Simulation summary

amorphous InGaZnO4 (a-InGaZnO4), O atom (bonded to 1 In, 1 Ga and 1 Zn; 3.96 Å from the defect) at interstitial H (charge +1; as a hydroxyl; nearest metals Zn at 2.3 Å, Zn at 2.6 Å, Zn at 2.6 Å, Zn at 2.7 Å and Ga at 2.8 Å); r2SCAN (remark: such values missed their lab check; a learned potential made the glass); NQCC C_Q for ¹⁷O: 4.78 MHz; quadrupole asymmetry parameter η: 0.56
reaction Co(acac)* → Co* + acac* on Co/Si-terminated CoSi(100), acac: acetylacetonate; harmonic transition-state theory on RPBE//rev-vdW-DF2 (remark: the saddle has no imaginary mode on a rigid slab; the barrier may be too low, as DFT didn't follow the whole path; a much lower path may exist); log10(k_1/s⁻¹), forward step, T = 200 °C: 3.8; log10(k_1/s⁻¹), forward step, T = 300 °C: 5.7; log10(k_1/s⁻¹), forward step, T = 400 °C: 7.1; log10 of the reverse rate coefficient in s⁻¹ per surface site at 300 °C, for unit coverages of the reacting species: 9.6
rearranged clean β-Ga2O3(010) following O → 2 Cl substitution at 0.7 sites/nm², 1.37 nm² cell; r2SCAN+rVV10 (remark: a rebuilt layer, which a real surface needn't reach); vacuum potential energy step change from the unmodified surface, relative to the deep-slab potential: -0.77 eV
Si dangling bond with two Si and one O back bonds near the interface of Si(001) with a HfO2/SiO2 stack, 0.5 Å into the Si from interface 4, the lower (001) face of Si against SiO2, total charge 0, reaction: Si-H + H2O → Si-OH + H2; r2SCAN+rVV10 + transition-state theory with a kT/h prefactor (remark: one path at one site in one model; more than one step, with one saddle converged; not checked against measurements); log10(k_f/s⁻¹) with zero-point energy correction at 125 °C: -16.0; log10(k_f/s⁻¹) with zero-point energy correction at 400 °C: -3.9